Relaxed structures from a DFT study of interstitial Al in Al2O3 (R-3c)

They can include metastable forms, forms that only their symmetry keeps from distorting, and reference structures, such as a clean host or a free molecule. Many lattices were held, and may come from another functional. Learned potentials proposed many of the starting structures, and made any amorphous part.

A supercell with the defect (33 Al and 48 O atoms, charge +1), relaxed in r2SCAN:
81
Lattice="4.7596 8.2438 0 9.5191 0 0 4.7596 -2.7479 -8.6642" pbc="T T T"
Al 9.555 0.018 -8.425
Al 11.866 4.145 -8.425
Al 16.656 4.083 -8.424
O 10.47 -1.37 -7.575
O 7.9 -0.117 -7.648
O 10.256 1.502 -7.594
O 8.069 2.734 -7.593
O 12.809 2.78 -7.65
O 10.231 4.012 -7.593
O 14.995 3.983 -7.574
O 12.609 5.634 -7.575
O 17.365 5.585 -7.648
O 5.575 -1.274 -7.49
O 12.765 -0.069 -7.491
O 14.974 1.347 -7.49
Al 7.249 1.353 -6.734
Al 11.861 1.481 -6.736
Al 9.446 5.412 -6.735
Al 14.278 5.496 -6.727
Al 4.755 0.003 -6.271
Al 9.519 2.749 -6.26
Al 7.23 -1.419 -6.228
Al 11.813 -1.43 -6.228
Al 14.274 2.85 -6.229
O 6.747 0.109 -5.49
O 13.191 1.664 -5.494
O 8.622 6.469 -5.492
O 8.86 -1.49 -5.419
O 11.196 0.118 -5.416
O 8.683 1.41 -5.404
O 6.404 2.611 -5.416
O 11.098 2.692 -5.404
O 8.78 4.144 -5.404
O 13.518 4.295 -5.419
O 15.7 5.439 -5.418
O 10.96 5.516 -5.416
Al 9.541 0.01 -4.578
Al 7.137 4.099 -4.578
Al 11.88 4.137 -4.578
Al 4.762 0.001 -4.097
Al 7.169 1.359 -4.116
Al 11.898 1.407 -4.117
Al 9.491 5.479 -4.117
Al 14.279 5.496 -4.08
O 10.258 1.254 -3.257
O 7.855 2.857 -3.258
O 10.444 4.136 -3.257
O 8.071 -0.007 -3.237
O 12.629 2.873 -3.238
O 5.678 4.111 -3.245
O 7.857 5.38 -3.237
O 12.62 5.393 -3.244
O 15.018 6.986 -3.245
O 3.257 0.06 -3.112
O 5.564 1.273 -3.109
O 10.22 6.913 -3.11
Al 9.519 2.749 -2.539
Al 4.759 2.767 -2.389
Al 7.123 6.861 -2.39
Al 11.916 6.861 -2.388
Al 9.521 -0.009 -1.937
Al 7.131 4.126 -1.937
Al 11.907 4.128 -1.937
Al 4.76 0.001 -1.711
O 8.772 1.488 -1.12
O 10.986 2.731 -1.12
O 4.047 4.012 -1.096
O 8.803 4.025 -1.121
O 6.401 5.621 -1.096
O 13.351 6.856 -1.095
O 1.619 -0.08 -1.026
O 6.415 -0.149 -1.042
O 4.062 1.508 -1.043
O 6.263 2.762 -1.025
O 11.159 5.563 -1.025
O 8.564 6.886 -1.043
Al 4.76 5.497 -0.258
Al 7.148 1.329 -0.244
Al 2.416 1.405 -0.245
Al 9.475 5.512 -0.245
Al 9.52 2.748 -0.018

A supercell with the defect (33 Al and 48 O atoms, charge +1), relaxed in HSE06:
81
Lattice="4.7596 8.2438 0 9.5191 0 0 4.7596 -2.7479 -8.6642" pbc="T T T"
Al 9.556 0.019 -8.423
Al 11.865 4.145 -8.424
Al 16.655 4.082 -8.423
O 10.471 -1.37 -7.574
O 7.901 -0.118 -7.648
O 10.257 1.502 -7.593
O 8.068 2.732 -7.592
O 12.81 2.781 -7.649
O 10.23 4.013 -7.593
O 14.995 3.983 -7.574
O 12.608 5.635 -7.574
O 17.363 5.584 -7.648
O 5.573 -1.274 -7.491
O 12.765 -0.067 -7.491
O 14.975 1.345 -7.49
Al 7.25 1.35 -6.733
Al 11.863 1.483 -6.735
Al 9.443 5.413 -6.735
Al 14.278 5.496 -6.727
Al 4.755 0 -6.28
Al 9.519 2.749 -6.259
Al 7.231 -1.421 -6.224
Al 11.812 -1.43 -6.225
Al 14.274 2.85 -6.225
O 6.752 0.108 -5.486
O 13.188 1.669 -5.489
O 8.619 6.466 -5.489
O 8.861 -1.49 -5.418
O 11.196 0.119 -5.416
O 8.684 1.41 -5.403
O 6.404 2.61 -5.415
O 11.097 2.693 -5.404
O 8.78 4.143 -5.403
O 13.517 4.296 -5.419
O 15.699 5.437 -5.418
O 10.959 5.516 -5.415
Al 9.541 0.01 -4.579
Al 7.137 4.099 -4.579
Al 11.879 4.137 -4.579
Al 4.763 0.001 -4.106
Al 7.172 1.359 -4.115
Al 11.897 1.408 -4.116
Al 9.491 5.478 -4.116
Al 14.279 5.496 -4.078
O 10.258 1.254 -3.257
O 7.855 2.857 -3.258
O 10.444 4.137 -3.257
O 8.073 -0.006 -3.236
O 12.628 2.874 -3.236
O 5.678 4.111 -3.245
O 7.856 5.379 -3.236
O 12.62 5.393 -3.243
O 15.019 6.986 -3.244
O 3.258 0.059 -3.115
O 5.563 1.273 -3.112
O 10.22 6.915 -3.114
Al 9.519 2.749 -2.543
Al 4.759 2.767 -2.391
Al 7.124 6.861 -2.391
Al 11.916 6.862 -2.39
Al 9.521 -0.009 -1.935
Al 7.13 4.126 -1.936
Al 11.907 4.129 -1.935
Al 4.76 0.001 -1.714
O 8.771 1.488 -1.121
O 10.986 2.73 -1.12
O 4.048 4.011 -1.095
O 8.803 4.026 -1.121
O 6.401 5.621 -1.096
O 13.351 6.856 -1.095
O 1.62 -0.079 -1.026
O 6.414 -0.15 -1.044
O 4.063 1.507 -1.044
O 6.263 2.761 -1.025
O 11.158 5.563 -1.025
O 8.564 6.887 -1.044
Al 4.76 5.496 -0.259
Al 7.147 1.327 -0.246
Al 2.418 1.406 -0.246
Al 9.473 5.513 -0.246
Al 9.52 2.748 -0.022

A supercell with the defect (33 Al and 48 O atoms, charge +1), relaxed in PBEsol:
81
Lattice="4.7596 8.2438 0 9.5191 0 0 4.7596 -2.7479 -8.6642" pbc="T T T"
Al 9.549 0.019 -8.421
Al 11.869 4.139 -8.422
Al 16.659 4.088 -8.42
O 10.468 -1.369 -7.578
O 7.892 -0.119 -7.641
O 10.252 1.502 -7.591
O 8.071 2.737 -7.59
O 12.815 2.774 -7.643
O 10.233 4.009 -7.591
O 14.997 3.984 -7.577
O 12.608 5.632 -7.577
O 17.366 5.593 -7.641
O 5.578 -1.279 -7.503
O 12.758 -0.069 -7.504
O 14.977 1.353 -7.502
Al 7.244 1.357 -6.733
Al 11.86 1.475 -6.734
Al 9.451 5.414 -6.734
Al 14.278 5.496 -6.734
Al 4.755 0.001 -6.282
Al 9.519 2.749 -6.258
Al 7.23 -1.42 -6.228
Al 11.813 -1.429 -6.229
Al 14.274 2.849 -6.229
O 6.736 0.106 -5.477
O 13.198 1.655 -5.481
O 8.625 6.48 -5.48
O 8.861 -1.491 -5.421
O 11.197 0.12 -5.42
O 8.677 1.411 -5.4
O 6.405 2.608 -5.419
O 11.101 2.686 -5.401
O 8.784 4.15 -5.4
O 13.517 4.297 -5.422
O 15.699 5.437 -5.421
O 10.957 5.517 -5.418
Al 9.538 0.009 -4.581
Al 7.137 4.102 -4.581
Al 11.881 4.135 -4.581
Al 4.763 0.002 -4.107
Al 7.168 1.36 -4.109
Al 11.898 1.404 -4.109
Al 9.493 5.481 -4.11
Al 14.279 5.496 -4.079
O 10.258 1.249 -3.258
O 7.851 2.86 -3.259
O 10.448 4.138 -3.258
O 8.072 -0.009 -3.237
O 12.63 2.875 -3.238
O 5.678 4.111 -3.248
O 7.854 5.38 -3.238
O 12.62 5.393 -3.246
O 15.018 6.986 -3.247
O 3.256 0.065 -3.103
O 5.569 1.271 -3.1
O 10.216 6.911 -3.102
Al 9.519 2.749 -2.547
Al 4.76 2.767 -2.389
Al 7.124 6.862 -2.389
Al 11.916 6.861 -2.388
Al 9.521 -0.011 -1.936
Al 7.13 4.128 -1.937
Al 11.908 4.129 -1.936
Al 4.761 0 -1.71
O 8.769 1.489 -1.129
O 10.986 2.727 -1.129
O 4.046 4.011 -1.093
O 8.805 4.027 -1.13
O 6.402 5.619 -1.094
O 13.352 6.858 -1.092
O 1.618 -0.086 -1.026
O 6.42 -0.15 -1.041
O 4.06 1.511 -1.041
O 6.259 2.767 -1.025
O 11.164 5.564 -1.025
O 8.562 6.882 -1.041
Al 4.76 5.497 -0.258
Al 7.147 1.336 -0.247
Al 2.41 1.401 -0.247
Al 9.481 5.508 -0.247
Al 9.52 2.748 -0.027

A supercell with the defect (33 Al and 48 O atoms, charge +1), relaxed in RPBE:
81
Lattice="4.7596 8.2438 0 9.5191 0 0 4.7596 -2.7479 -8.6642" pbc="T T T"
Al 9.549 0.019 -8.421
Al 11.868 4.139 -8.422
Al 16.659 4.087 -8.42
O 10.464 -1.369 -7.577
O 7.894 -0.117 -7.64
O 10.256 1.498 -7.59
O 8.065 2.736 -7.59
O 12.812 2.774 -7.641
O 10.234 4.014 -7.591
O 14.999 3.988 -7.576
O 12.61 5.628 -7.577
O 17.368 5.59 -7.64
O 5.576 -1.284 -7.506
O 12.755 -0.066 -7.507
O 14.982 1.354 -7.505
Al 7.244 1.355 -6.729
Al 11.861 1.476 -6.731
Al 9.45 5.414 -6.731
Al 14.278 5.496 -6.734
Al 4.755 -0.001 -6.287
Al 9.519 2.749 -6.26
Al 7.23 -1.422 -6.226
Al 11.811 -1.429 -6.227
Al 14.275 2.85 -6.227
O 6.737 0.1 -5.468
O 13.201 1.66 -5.472
O 8.62 6.482 -5.473
O 8.861 -1.487 -5.421
O 11.196 0.117 -5.418
O 8.681 1.41 -5.4
O 6.403 2.611 -5.417
O 11.098 2.691 -5.401
O 8.781 4.146 -5.401
O 13.514 4.294 -5.422
O 15.702 5.436 -5.421
O 10.96 5.517 -5.417
Al 9.539 0.009 -4.58
Al 7.137 4.101 -4.581
Al 11.881 4.135 -4.58
Al 4.764 0.004 -4.118
Al 7.168 1.36 -4.107
Al 11.899 1.405 -4.108
Al 9.493 5.482 -4.108
Al 14.279 5.496 -4.079
O 10.261 1.252 -3.256
O 7.853 2.856 -3.257
O 10.444 4.14 -3.257
O 8.07 -0.008 -3.235
O 12.631 2.872 -3.236
O 5.674 4.111 -3.247
O 7.856 5.382 -3.236
O 12.622 5.397 -3.246
O 15.021 6.982 -3.247
O 3.255 0.062 -3.112
O 5.568 1.275 -3.109
O 10.22 6.911 -3.111
Al 9.519 2.749 -2.547
Al 4.759 2.767 -2.39
Al 7.125 6.861 -2.391
Al 11.916 6.862 -2.389
Al 9.521 -0.011 -1.935
Al 7.129 4.128 -1.936
Al 11.908 4.13 -1.935
Al 4.76 0 -1.717
O 8.767 1.485 -1.128
O 10.99 2.728 -1.127
O 4.044 4.015 -1.092
O 8.803 4.031 -1.128
O 6.4 5.616 -1.093
O 13.356 6.857 -1.092
O 1.617 -0.082 -1.027
O 6.417 -0.145 -1.043
O 4.058 1.507 -1.043
O 6.263 2.765 -1.026
O 11.161 5.561 -1.026
O 8.567 6.882 -1.043
Al 4.76 5.497 -0.258
Al 7.147 1.336 -0.246
Al 2.411 1.401 -0.246
Al 9.481 5.509 -0.245
Al 9.52 2.748 -0.029
